DFT results

- cubic Be3CdS4 (P-43m, No. 215): DFT-r2SCAN ν (Hill average) 0.288, polycrystalline longitudinal elastic wave velocity v_l 6.604 km s⁻¹, v_t (polycrystal) 3.600 km s⁻¹, Debye characteristic temperature from elastic data 465.2 K
- Ba2La2O5 (P21/c): SCAN ΔH_f -3.38 eV/atom
- monoclinic TiV2TaC4 (P2/m, No. 10): DFT-r2SCAN volume 9.8 A^3/atom
- trigonal Mg3Zn3S2Se4 (P3m1, No. 156), at 1 GPa: DFT-HSE06 theoretical energy gap 2.92 eV
- trigonal ZrNbSnS6 (P3m1, No. 156): optPBE-vdW theoretical energy gap 0.00 eV
- rhombohedral LiCa2AgCl6 (R3, No. 146), +1% biaxial strain in the (0001) plane: optPBE-vdW hole effective mass (harmonic mean over directions) 3.437 m_e, strain energy per atom 0.482 meV atom⁻¹, mean in-plane stress σ_∥ (positive = tensile) 0.397 GPa
- epsilon-CoSi, -1.5% biaxial strain in the (110) plane: GFN1-xTB (tight binding) volume 11.3 A^3/atom
- HfVAg (P4/nmm): DFT-PBEsol frequency of the lowest Γ-point optical mode (negative values denote imaginary frequencies) 60.23 1/cm